DFT results

a collision-limit estimate on CCSD(T)//PBE0-D3(BJ) with Lindemann falloff run on gas-phase reaction AlCp → Al + Cp (remark: not checked against measurements) finished: log10 of the upper limit to the rate constant in s⁻¹ at 300 °C in 100 Pa of N2 = -17.2
a collision-limit estimate on CCSD(T)//PBE0-D3(BJ) with Lindemann falloff run on gas-phase reaction SiI3OC(CH3)(CHC(CH3)(O)) → SiI2OC(CH3)(CHC(CH3)(O)) + I (remark: not checked against measurements) finished: log10 of the upper limit to the rate constant in s⁻¹ at 300 °C in 100 Pa of N2 = 4.8
a collision-limit estimate on ωB97M-V//PBE0-D3(BJ) with Lindemann falloff run on the gas-phase reaction cyclo[CH2CHCHCH2CHCHCHCH] → cyclo[CH2CHCHCHCHCHCHCH] + H (remark: not checked against measurements) finished: log10 of the upper limit to the rate constant in s⁻¹ at 300 °C in 100 Pa of N2 = -11.8
a collision-limit estimate on ωB97M(2)//PBE0-D3(BJ) with Lindemann falloff run on gas-phase reaction TiF4 → TiF3 + F (remark: not checked against measurements) finished: log10 of the upper limit to the rate constant in s⁻¹ at 300 °C in 100 Pa of N2 = -33.2
a collision-limit estimate on PBE0-D3(BJ) with Lindemann falloff run on gas-phase reaction Al(C2H5)2Cl → Al(C2H5)(CH2)Cl + CH3 (remark: not checked against measurements) finished: log10 of the upper limit to the rate constant in s⁻¹ at 300 °C in 100 Pa of N2 = -11.8
a collision-limit estimate on r2SCAN-D4//PBE0-D3(BJ) with Lindemann falloff run on gas-phase reaction AlBr2Cl → AlBrCl + Br (remark: not checked against measurements) finished: log10 of the upper limit to the rate constant in s⁻¹ at 300 °C in 100 Pa of N2 = -22.9
a collision-limit estimate on r2SCAN-D4//PBE0-D3(BJ) with Lindemann falloff run on gas-phase reaction CH3C(CH2)OH → CH3C(CH2)O + H (remark: not checked against measurements) finished: log10 of the upper limit to the rate constant in s⁻¹ at 300 °C in 100 Pa of N2 = -13.1
a collision-limit estimate on ωB97M-V//PBE0-D3(BJ) with Lindemann falloff run on gas-phase reaction Ir(MeCp)(chd) → Ir(MeCp) + chd, chd: 1,3-cyclohexadiene (remark: not checked against measurements; the products need a change of spin) finished: log10 of the upper limit to the rate constant in s⁻¹ at 300 °C in 100 Pa of N2 = -20.3
a collision-limit estimate on r2SCAN-D4//PBE0-D3(BJ) with Lindemann falloff run on gas-phase reaction Al(CH2CHCH2)(C2H5)2 → Al(CH2CHCH2)(C2H5) + C2H5 (remark: not checked against measurements) finished: log10 of the upper limit to the rate constant in s⁻¹ at 300 °C in 100 Pa of N2 = -5.2
transition-state theory on ωB97M(2)//PBE0-D3(BJ) with Lindemann falloff run on gas-phase reaction Ni(EtCp)2 → Ni(EtCp)(CH3) + cyclo[C(CH2)CHCHCHCH] (remark: the same calculation in ωB97M-V missed its lab check on main-group rates; the saddle lies below the separated products; a bond opens before this saddle, over an unknown barrier) finished: log10 of the upper limit to the rate constant in s⁻¹ at 300 °C in 100 Pa of N2 = -12.5
a collision-limit estimate on ωB97M-V//PBE0-D3(BJ) with Lindemann falloff run on gas-phase reaction CH3CH(CH3)OH → CH3C(CH3)OH + H (remark: not checked against measurements) finished: log10 of the upper limit to the rate constant in s⁻¹ at 300 °C in 100 Pa of N2 = -18.3
a collision-limit estimate on PBE0-D3(BJ) with Lindemann falloff run on gas-phase reaction Al(Me-amd)(CH3)2 → Al(CH3)2 + Me-amd, Me-amd: N,N'-dimethylacetamidinate (remark: not checked against measurements) finished: log10 of the upper limit to the rate constant in s⁻¹ at 300 °C in 100 Pa of N2 = -24.0
a collision-limit estimate on ωB97M-V//PBE0-D3(BJ) with Lindemann falloff run on gas-phase reaction CH3Cl → CH3 + Cl (remark: not checked against measurements) finished: log10 of the upper limit to the rate constant in s⁻¹ at 300 °C in 100 Pa of N2 = -19.2
a collision-limit estimate on ωB97M-V//PBE0-D3(BJ) with Lindemann falloff run on the gas-phase reaction CH3C(CH3)NH → CH3C(CH3)N + H (remark: not checked against measurements) finished: log10 of the upper limit to the rate constant in s⁻¹ at 300 °C in 100 Pa of N2 = -17.7
a collision-limit estimate on CCSD(T)//PBE0-D3(BJ) with Lindemann falloff run on the gas-phase reaction Al(iPr-amd)I2 → Al(iPr-amd)I + I, iPr-amd: N,N'-diisopropylacetamidinate (remark: not checked against measurements) finished: log10 of the upper limit to the rate constant in s⁻¹ at 300 °C in 100 Pa of N2 = -16.3
a collision-limit estimate on CCSD(T)//PBE0-D3(BJ) with Lindemann falloff run on gas-phase reaction Ni(tmeda)Cl2 → Ni(tmeda)Cl + Cl, tmeda: tetramethylethylenediamine (remark: not checked against measurements) finished: log10 of the upper limit to the rate constant in s⁻¹ at 300 °C in 100 Pa of N2 = -14.0
transition-state theory on CCSD(T)//PBE0-D3(BJ) with Lindemann falloff run on gas-phase reaction Cu(Me-amd) → CuH + CH3NC(CH3)NCH2, Me-amd: N,N'-dimethylacetamidinate (remark: the same calculation in ωB97M-V missed its lab check on main-group rates; the saddle lies below the separated products) finished: log10 of the upper limit to the rate constant in s⁻¹ at 300 °C in 100 Pa of N2 = 1.9
a collision-limit estimate on PBE0-D3(BJ) with Lindemann falloff run on gas-phase reaction Co(EtCp)2 → Co(cyclo[C(CH2)CHCHCHCH])(EtCp) + CH3 (remark: not checked against measurements; a ground state's spin is unsure) finished: log10 of the upper limit to the rate constant in s⁻¹ at 300 °C in 100 Pa of N2 = -7.0
a collision-limit estimate on ωB97M(2)//PBE0-D3(BJ) with Lindemann falloff run on gas-phase reaction cyclo[C(CH2CH3)CH2CH2CH2CH2CH] → cyclo[C(CH2)CH2CH2CH2CH2CH] + CH3 (remark: not checked against measurements) finished: log10 of the upper limit to the rate constant in s⁻¹ at 300 °C in 100 Pa of N2 = -10.4
a collision-limit estimate on PBE0-D3(BJ) with Lindemann falloff run on the gas-phase reaction Al(iPr-amd)(CH3)2 → Al(iPr-amd)(CH3) + CH3, iPr-amd: N,N'-diisopropylacetamidinate (remark: not checked against measurements) finished: log10 of the upper limit to the rate constant in s⁻¹ at 300 °C in 100 Pa of N2 = -13.4
a collision-limit estimate on CCSD(T)//PBE0-D3(BJ) with Lindemann falloff run on gas-phase reaction AlHF2 → AlF2 + H (remark: not checked against measurements) finished: log10 of the upper limit to the rate constant in s⁻¹ at 300 °C in 100 Pa of N2 = -20.2
a collision-limit estimate on r2SCAN-D4//PBE0-D3(BJ) with Lindemann falloff run on gas-phase reaction SiClF3 → SiF3 + Cl (remark: not checked against measurements) finished: log10 of the upper limit to the rate constant in s⁻¹ at 300 °C in 100 Pa of N2 = -27.3
a collision-limit estimate on ωB97M-V//PBE0-D3(BJ) with Lindemann falloff run on gas-phase reaction TiBr3 → TiBr2 + Br (remark: not checked against measurements; unsure, as CCSD(T) disagrees) finished: log10 of the upper limit to the rate constant in s⁻¹ at 300 °C in 100 Pa of N2 = -17.4
a collision-limit estimate on r2SCAN-D4//PBE0-D3(BJ) with Lindemann falloff run on the gas-phase reaction CH3CH(CH3)NCCHNC(CH3)CH3 → CH3C(CH3)NCHCN + CH3CHCH3 (remark: not checked against measurements) finished: log10 of the upper limit to the rate constant in s⁻¹ at 300 °C in 100 Pa of N2 = 4.9
a collision-limit estimate on ωB97M-V//PBE0-D3(BJ) with Lindemann falloff run on the gas-phase reaction NbCl5 → NbCl4 + Cl (remark: not checked against measurements) finished: log10 of the upper limit to the rate constant in s⁻¹ at 300 °C in 100 Pa of N2 = -7.1
a collision-limit estimate on ωB97M(2)//PBE0-D3(BJ) with Lindemann falloff run on gas-phase reaction Al(CH3CH(CH2)CH3)2(CH2CHCH2) → Al(CH3CH(CH2)CH3)(CH2CHCH2)(CH3CHCH2) + CH3 (remark: not checked against measurements) finished: log10 of the upper limit to the rate constant in s⁻¹ at 300 °C in 100 Pa of N2 = -10.5
a collision-limit estimate on ωB97M-V//PBE0-D3(BJ) with Lindemann falloff run on gas-phase reaction PtF6 → PtF5 + F (remark: not checked against measurements; spin-orbit coupling is treated only roughly) finished: log10 of the upper limit to the rate constant in s⁻¹ at 300 °C in 100 Pa of N2 = -0.1
a collision-limit estimate on ωB97M-V//PBE0-D3(BJ) with Lindemann falloff run on gas-phase reaction CH3C(CH3)O → CH3C(CH2)O + H (remark: not checked against measurements) finished: log10 of the upper limit to the rate constant in s⁻¹ at 300 °C in 100 Pa of N2 = -19.7
a collision-limit estimate on r2SCAN-D4//PBE0-D3(BJ) with Lindemann falloff run on gas-phase reaction SiF(CH3)3 → SiF(CH2)(CH3)2 + H (remark: not checked against measurements) finished: log10 of the upper limit to the rate constant in s⁻¹ at 300 °C in 100 Pa of N2 = -19.4
a collision-limit estimate on CCSD(T)//PBE0-D3(BJ) with Lindemann falloff run on gas-phase reaction CoCl2 → CoCl + Cl (remark: not checked against measurements; a large T1 diagnostic) finished: log10 of the upper limit to the rate constant in s⁻¹ at 300 °C in 100 Pa of N2 = -27.5
a collision-limit estimate on ωB97M-V//PBE0-D3(BJ) with Lindemann falloff run on gas-phase reaction SiCl3CH3 → SiCl2CH3 + Cl (remark: not checked against measurements) finished: log10 of the upper limit to the rate constant in s⁻¹ at 300 °C in 100 Pa of N2 = -25.6
a collision-limit estimate on r2SCAN-D4//PBE0-D3(BJ) with Lindemann falloff run on gas-phase reaction Ir(MeCp)(cod) → Ir(MeCp) + cod, cod: 1,5-cyclooctadiene (remark: not checked against measurements; the products need a change of spin) finished: log10 of the upper limit to the rate constant in s⁻¹ at 300 °C in 100 Pa of N2 = -23.2